First-principles data

crystal, space group, method, bulk modulus [GPa]
ZrSc2, "C2/m, monoclinic", r²SCAN, 68